Within harmonic transition-state theory on rev-vdW-DF2, H transfer to the surface, SiH3OC(CH3)(CHC(CH3)(O))* → SiH2OC(CH3)(CHC(CH3)(O))* + H*, on Ru(10-15) (remark: this method missed its lab check on barriers; it probably has a faster way to split; no saddle, as the path falls straight to the products; a reactant or product has no intact minimum) is found to have a log10 of the reverse reaction rate per site in s⁻¹ at unit coverages and 300 °C of -17.2.
gaseous GeH2(NHMe2)⁺ (doublet, cation of: (dimethylamine)dihydridogermanium) was studied in ωB97X-D3(BJ), where its germanium–hydrogen distance (centre to ligand) equals 1.537 Å, its R_Ge–N equals 1.993 Å, its hydrogen–germanium–hydrogen angle equals 117 deg, its smallest ∠(H–Ge–N) equals 101 deg and its ∠(H–Ge–N)_max equals 102 deg.
Within a collision-limit estimate on ωB97M(2)//PBE0-D3(BJ), the gas-phase reaction ZnH(SMe) → ZnH + SMe (remark: not checked against measurements) is found to have a log₁₀ of the upper-bound high-pressure-limit rate coefficient in s⁻¹ at 200 °C of -19.5, a log₁₀ of the upper-bound high-pressure-limit rate coefficient in s⁻¹ at 300 °C of -13.1 and a log₁₀ of the upper-bound high-pressure-limit rate coefficient in s⁻¹ at 400 °C of -8.6.
RuCp2 adsorbed on α-cristobalite SiO2(101) with 2.4 OSiMe3 and 2.4 OH per nm² (molecular adsorption, coverage 0.61 nm⁻²) was studied in ωB97M-V//r2SCAN+rVV10 (remark: not checked against measurements; one of several forms of this termination), where its adsorption energy E_ads (negative = exothermic) equals -0.57 eV.
Within HSE06 on r2SCAN geometries, heavily phosphorus-doped 3C-SiC (F-43m, doping concentration 3.0×10²¹ cm⁻³, 6.25% C-site substitution) (periodically doped with neutral impurities, r2SCAN cell parameters from before doping, excluding SOC) (remark: not checked against measurements) is found to have an EF relative to the CB edge (undoped host, equal number of excess electrons, jellium countercharge) of 1.017 eV.
YPd (Cmcm) (r2SCAN-optimized geometry with lattice parameters a < c < b) was studied in LAK, where its average Fermi velocity equals 5.75 ×10⁵ m/s.
N2 adsorbed on Ni(111) was studied in rev-vdW-DF2 (remark: this method missed its lab check on binding energies), where its harmonic Gibbs free energy of adsorption at 10 Pa and 200 °C equals 0.55 eV, its harmonic Gibbs free energy of adsorption at 10 Pa and 300 °C equals 0.77 eV and its harmonic Gibbs free energy of adsorption at 10 Pa and 400 °C equals 0.98 eV.
a t-Hf0.5Zr0.5O2 (112) slab in vacuum (P42/nmc, 4 cation layers) (3.6 x 3.6 x 5.2 Å reference cell for hkl, interleaved Hf and Zr planes, uncovered surfaces) was studied in r2SCAN+rVV10 (remark: this method missed its lab check; the film left that phase as it relaxed, and what it became depends on the search), where its bulk-referenced out-of-plane strain between cation planes 1 and 2 (labeled from the surface, two-face average) equals -35.8 % and its bulk-referenced out-of-plane strain between cation planes 2 and 3 (labeled from the surface, two-face average) equals 41.9 %.